Simulation summary

Formula; Symmetry; Theory; Result
monoclinic As1 C1 Cr1 Na3 O7; P2_1/m; r2SCAN+U; "nearest neighbours (C–O) 1.28 Å; nearest neighbours (As–O) 1.67 Å; nearest neighbours (Cr–O) 2.05 Å; nearest neighbours (Na–O) 2.26 Å"
La2FeC4; Ibam; r²SCAN; "nearest neighbours (C–C) 1.35 Å; nearest neighbours (Fe–C) 2.00 Å; nearest neighbours (La–C) 2.58 Å"
triclinic Cs1 H5 O12 P3 Re1; P-1; r²SCAN; "nearest neighbours (H–O) 0.99 Å; nearest neighbours (P–O) 1.50 Å; nearest neighbours (Re–O) 2.01 Å; nearest neighbours (Cs–O) 3.10 Å"
monoclinic Cr4 Mn2 N3 Zn3; C2/c; r²SCAN; "nearest neighbours (Cr–N) 1.98 Å; nearest neighbours (Mn–N) 2.05 Å; nearest neighbours (Mn–Zn) 2.66 Å"
orthorhombic Cs1 Eu2 I6 K1; Amm2; r2SCAN+rVV10; "nearest neighbours (Eu–I) 3.17 Å; nearest neighbours (K–I) 3.72 Å; nearest neighbours (Cs–I) 3.83 Å"
orthorhombic Bi2 Mg2 Zn1; Ibam; r2SCAN+rVV10; "nearest neighbours (Zn–Bi) 2.84 Å; nearest neighbours (Mg–Bi) 3.00 Å"
Mg5Au4Bi; P4/mmm; r²SCAN; "nearest neighbours (Mg–Au) 2.81 Å; nearest neighbours (Bi–Bi) 3.32 Å"
CsCd3Br7; C2/m; r2SCAN+rVV10; "nearest neighbours (Cd–Br) 2.67 Å; nearest neighbours (Cs–Br) 3.48 Å"
monoclinic C6H8N4O6S2; C2/c; r2SCAN+rVV10; "nearest neighbours (H–N) 1.03 Å; nearest neighbours (C–H) 1.08 Å; nearest neighbours (C–C) 1.40 Å; nearest neighbours (O–S) 1.45 Å"
orthorhombic Al2 Au3 Cu3; Pmmm; r²SCAN; "nearest neighbours (Cu–Au) 2.63 Å; nearest neighbours (Cu–Cu) 2.63 Å; nearest neighbours (Au–Al) 2.64 Å"
orthorhombic Cr1 Mo1 Ni6; Fmmm; r²SCAN; "nearest neighbours (Ni–Ni) 2.43 Å; nearest neighbours (Cr–Ni) 2.50 Å; nearest neighbours (Mo–Ni) 2.51 Å"
Tl3PaBr7; Cm; r2SCAN+rVV10; "nearest neighbours (Pa–Br) 2.79 Å; nearest neighbours (Tl–Br) 3.08 Å"